yttrium monochloride (YCl) (R-3m)
functional: GGA-PBE
formation enthalpy: -1.54 eV/atom

Sc2ZnGa (Cmcm)
functional: r²SCAN
formation enthalpy: -0.49 eV/atom

NbCo2Zn (Fm-3m)
functional: r2SCAN+rVV10
formation enthalpy: -0.18 eV/atom

CaNi3ZnAl (P2/m)
functional: r²SCAN
formation enthalpy: -0.34 eV/atom

MoMn2B4 (Immm)
functional: r²SCAN
formation enthalpy: -0.45 eV/atom

Sr2BiScO6 (P21/c)
functional: r²SCAN
formation enthalpy: -2.68 eV/atom

PbLuAgF6 (P-6)
functional: HSE
formation enthalpy: -2.92 eV/atom

K3InBr3Cl (Pm-3m)
functional: r²SCAN
formation enthalpy: -1.73 eV/atom

iron tetrapolyvanadate (Fe2V4O13) (P-1)
functional: r2SCAN+U
formation enthalpy: -2.13 eV/atom

UB (C2/m)
functional: r²SCAN
formation enthalpy: -0.40 eV/atom

LiAlH4 (P21/c)
functional: r²SCAN
formation enthalpy: -0.23 eV/atom
expt.: LiAlH4 (monoclinic, P21/c): formation enthalpy = -117 kJ/mol (298.15 K)

Mg3ZnO4 (P2/c)
functional: r²SCAN
formation enthalpy: -2.62 eV/atom

KCoO2 (P4/nmm)
functional: r2SCAN+U+rVV10
formation enthalpy: -1.42 eV/atom

LiNiCoF6 (P4_2nm)
functional: r²SCAN
formation enthalpy: -2.44 eV/atom

Mn7Ni2Bi8 (P-3m1)
functional: r2SCAN+rVV10
formation enthalpy: -0.02 eV/atom

Ca2HgAs2 (I4/mmm)
functional: r²SCAN
formation enthalpy: -0.96 eV/atom